DFT results

| Formula | Space group | System | Functional | Remark | Result |
|---|---|---|---|---|---|
| W4Cr5 | I4/mmm | - | DFT (r2SCAN) | - | lattice constant a 8.990 Å; lattice constant c 3.015 Å; density 13.56 g/cm³; mean distance to the nearest neighbour 2.551 Å; shortest distance between two atoms 2.549 Å |
| Nb3Ga2C | P4132 | W substituting for Nb, 1 in 12 | DFT (r2SCAN) | - | lattice constant a 7.039 Å; mean distance from the doped site to its 2 nearest neighbours 2.152 Å; change in volume per atom -0.775 % |
| Sn5BiSe6 | C2/m | - | DFT (r2SCAN) | - | lattice constant a 7.207 Å; lattice constant b 12.70 Å; lattice constant c 7.644 Å; density 6.421 g/cm³; mean distance to the nearest neighbour 2.985 Å; β of the conventional cell 109.3 ° |
| Sc5Ir3 | P-1 | Ti substituting for Sc (site 2 of 3), 1 in 20 | DFT (r2SCAN) | - | lattice constant a 5.816 Å; lattice constant b 7.458 Å; lattice constant c 7.852 Å; mean distance from the doped site to its 5 nearest neighbours 2.656 Å; change in volume per atom -1.106 % |
| Y9CuPd23Au3 | Cm | - | DFT (PBEsol) | - | lattice constant a 9.103 Å; lattice constant b 15.92 Å; lattice constant c 9.249 Å |
| LiLa2FeO6 | R-3 | Be substituting for Fe, 1 in 4 | DFT (r2SCAN) | not the ground state | lattice constant a 5.457 Å; lattice constant c 12.96 Å; mean distance from the doped site to its 6 nearest neighbours 1.862 Å; change in volume per atom -0.270 % |
| FrRb2Ag3As2 | R-3m | Se substituting for As, 1 in 8 | DFT (r2SCAN) | - | lattice constant a 6.254 Å; lattice constant c 22.13 Å; mean distance from the doped site to its 3 nearest neighbours 2.634 Å; change in volume per atom -0.252 % |
| ordered ZnS0.2Te0.8 | Cm | - | DFT (r2SCAN) | - | lattice constant a 7.290 Å; lattice constant b 21.16 Å; lattice constant c 4.226 Å |
| VMo | Pm-3m | Nb substituting for vanadium, 1 in 16 | DFT (r2SCAN) | - | lattice constant a 3.068 Å; mean distance from the doped site to its 8 nearest neighbours 2.693 Å; change in volume per atom 1.088 % |
| ZrBr2I2 | P-1 | Ta substituting for Zr, 1 in 6 | r2SCAN+D3(BJ) | - | lattice constant a 7.009 Å; lattice constant b 7.112 Å; lattice constant c 7.899 Å; mean distance from the doped site to its 2 nearest neighbours 2.441 Å; change in volume per atom -0.955 % |
| ordered Ga0.5Al0.5As | P1 | Te substituting for As (site 1 of 6), 1 in 12 | DFT (PBEsol) | - | lattice constant a 4.065 Å; lattice constant b 7.011 Å; lattice constant c 10.70 Å; mean distance from the doped site to its 4 nearest neighbours 2.697 Å; change in volume per atom 3.043 % |
| Sc4InN3 | P63/mmc | - | DFT (r2SCAN) | - | lattice constant a 3.224 Å; lattice constant c 25.21 Å |